Crystal & Symmetry & Functional & r2SCAN high-frequency relative permittivity \\
\hline
C4CuN3 & Ima2 & r²SCAN & 3.90 \\
BeF6 & I4/mmm & r²SCAN & 1.74 \\
HgZnSe2 & P-4m2 & r²SCAN & 9.15 \\
N3NbO2Ti2 & Cmc21 & r²SCAN & 9.40 \\
NaLiZnCl4 & Pc & r²SCAN & 2.44 \\
Cl4Cu3Rb & I222 & r²SCAN & 3.45 \\
CsO6ScSn2 & C2/m & r²SCAN & 3.55 \\
O6SnSrTi2 & R3m & r²SCAN & 6.10 \\
TiPN3 & Amm2 & r²SCAN & 6.73 \\
LiCa2C3H & P4/mbm & r²SCAN & 6.23 \\
Cs2HfBrCl5 & Cm & r²SCAN & 2.90 \\
CsMoNbO6 & Imma & r²SCAN & 5.78 \\
BrH2ISr2 & P4/nmm & r²SCAN & 3.85 \\
ClI2Rb & R3m & r²SCAN & 3.71 \\
CdCl2 & R-3m & r²SCAN & 3.30 \\
La2O2Te & I4/mmm & r²SCAN & 6.20 \\
Cl2Ge2Se3 & Imm2 & r²SCAN & 4.56 \\
CdF4K2 & I4/mmm & r²SCAN & 2.06 \\
Li5O5Sb & C2/m & r²SCAN & 3.04 \\
ordered Mg0.5Cd0.5O & R-3m & r²SCAN & 4.18 \\
F4MoO2Tl2 & Cm & r²SCAN & 3.46 \\
AgZnGaTe3 & C2221 & r²SCAN & 9.26 \\
Li2O6TaV & R3 & r²SCAN & 5.33 \\
Cu3LiTe2 & R-3m & r²SCAN & 11.65 \\